Computed values

At the r2SCAN meta-GGA level, Au$_4$Pd$_3$Ti$_2$ [C2/m, monoclinic] shows a R at λ = 450 nm of 61 %, a R at λ = 550 nm of 56 %, a R at λ = 633 nm of 54 % and a R at λ = 650 nm of 54 %.